Computed values

α-cristobalite SiO2(101) with 4.9 single silanols per nm², reaction O-H* + SiCl4 + MeNH2 → O-SiCl3* + MeNH2·HCl (first ligand exchange), 1.63 nm² cell; HSE06-D3(BJ)//r2SCAN+rVV10 with a ωB97M-V cluster correction (remark: not checked against measurements); binding energy of both co-adsorbed molecules before reaction, negative if bound: -1.38 eV; reaction energy after byproduct desorption, relative to the separated reactants: -0.91 eV; E(adsorbed products before desorption) − E(separated reactants): -2.60 eV; energy cost of releasing the product molecule from the surface into the gas phase: 1.69 eV